amorphous Al2O3 with 7.2×10¹⁴ OH/cm², H2 adsorbed on a full inhibitor layer of bis(dimethylamino)dimethylsilane (bound by SiMe2(NMe2)2 + H* → SiC4H12N* + C2H7N; 1.8 per nm²), lateral cell area 1.11 nm², under 10 Pa of gas; transition-state theory on r²SCAN+rVV10 (remark: this method missed its lab check on layers' densities and losses; one patch of a glass that a learned potential made; the slab has a lower form); log10 θeq of the intact molecule at 250 °C, neglecting reactions: -8.9
a 3-layer stack of BN in Ab Bc Cb stacking, sites lettered from the bottom, anions in capitals; DFT (LDA) (remark: not checked against measurements; the LDA lacks long-range dispersion); interlayer binding energy Eb per interface: 10.14 meV/Å²